When Fe3Co2Ni in P4/mmm (-1.5% isotropic strain within the (001) plane) is calculated with PBE, the strain perpendicular to the (001) plane is 2.448 %.
When δ′-Ti2N in I41/amd (-1.5% biaxial strain in the (001) plane) is calculated with PBE, the strain perpendicular to the (001) plane is 0.870 %.
When KGaSe2 in I-42d (+0.8% isotropic strain within the (001) plane) is calculated with r2SCAN, the strain perpendicular to the (001) plane is -1.214 %.
We ran PBEsol on TiCoCu2 in P4mm (+1.5% isotropic strain within the (001) plane) and found that its strain perpendicular to the (001) plane is -1.154 %.